Simulation summary

La0.5Bi0.5Ga0.25In0.75O3/Ba0.5Pb0.5Zr0.75Ti0.25O3 on La0.5Bi0.5Ga0.25In0.75O3(001) by a dielectric-dependent hybrid+SOC -> hole barrier from the first layer into the second 0.113 eV, calculated first layer's gap 3.896 eV, calculated second layer's gap 3.561 eV
Sb(0001) [R-3m]/OsSb2(010) [Pnnm] stack by r²SCAN+rVV10 with HSE06 band edges (remark: this method failed a lab check: a barrier's change between two metals on one substrate) -> electron barrier 0.00 eV, hole barrier 0.88 eV
Y on an InP(001) substrate by r²SCAN with HSE06 band edges (remark: this method failed a lab check: a barrier's change between two contacts on one III–V crystal; this method failed a lab check: a barrier's change between two nitrides or other such compounds on Si or Ge) -> electron barrier -0.06 eV, hole barrier 1.40 eV
K0.5Na0.5TaO3/LaGa0.5Sc0.5O3 heterojunction (substrate: SrTiO3(001)) by a dielectric-dependent hybrid+SOC -> hole barrier from the first layer into the second -0.220 eV, calculated first layer's gap 4.009 eV, calculated second layer's gap 6.711 eV
crystalline Ta3Rh–a-ZrO2 interface, interfacial oxygen 2 nm⁻² by r2SCAN meta-GGA (remark: a learned potential made the glass; this method failed its lab check) -> effective work function 3.829 eV
I4/mcm CoSn2(110) on Fdd2 PtF4(010) by r²SCAN+rVV10 with HSE06 band edges (remark: this method failed a lab check: a barrier's change between two metals on one substrate) -> electron barrier 1.76 eV, hole barrier 1.54 eV
CaHI(001) [P4/nmm]/ZnSb2O6(100) [P42/mnm] interface by r²SCAN+rVV10 with HSE06 band edges -> valence offset (film less substrate) 2.40 eV, conduction offset (film less substrate) 3.50 eV
HgCdTe (Hg fraction 0.375)/InGaSb (In fraction 0.8125) heterojunction (substrate: InSb(110)) by HSE06+SOC (remark: a layer has next to no gap) -> hole barrier from the first layer into the second -0.471 eV, calculated first layer's gap 0.603 eV, calculated second layer's gap -0.073 eV
Ta2O5(111) (B-type pentoxide structure) with a Pd(001) overlayer by r²SCAN+rVV10 -> spacing 1.69 Å
Si covered by a-MgSiO3 by r2SCAN meta-GGA (remark: a learned potential made the glass; this method failed its lab check) -> insulator density 2.592 g/cm³, insulator's optical permittivity 2.401
crystalline Ir3Be–a-ZrO2 interface by r²SCAN with HSE06 band edges (remark: a learned potential made the glass; doubtful) -> hole barrier 3.193 eV
NaNO3(10-11) [R-3c]/HfO2(011) [Pbca] interface by r²SCAN+rVV10 with HSE06 band edges -> valence offset (film less substrate) -0.55 eV, conduction offset (film less substrate) -1.43 eV